First-principles data

EuSnTeO6 (P312, #149) by r2SCAN meta-GGA -> total magnetic moment per atom 0.00 μB/atom
La2Np2O7 (Fd-3m, #227) by r2SCAN meta-GGA -> total magnetic moment per atom 0.55 μB/atom
Rb2ScPuS4 (P2/m, #10) by r2SCAN+rVV10 -> total magnetic moment per atom 0.00 μB/atom
Co(SO4)2 (C2/m, #12) by r2SCAN+U+rVV10 -> total magnetic moment per atom 0.00 μB/atom
Sr2VO(AsO4)2 (Cc) by r2SCAN+U -> total magnetic moment per atom 0.07 μB/atom
Ca2MnIr2 (Immm, #71) by r2SCAN meta-GGA -> total magnetic moment per atom 0.08 μB/atom
Rb2MnBr5 (I4mm, #107) by r2SCAN+U+rVV10 -> total magnetic moment per atom 0.50 μB/atom
MnPdSi (P-62m) by r2SCAN meta-GGA -> total magnetic moment per atom 0.00 μB/atom